Simulation summary

Formula	Space group	Theory	Remark	ΔE_mix vs. P42/mnm Cs₂PdH₄ and P42/mnm Rb₂PdH₄ [meV/atom]
CsRbPdH₄	P4̄n2	HSE06	doubtful: it includes the strain energy of another functional's geometry	5.672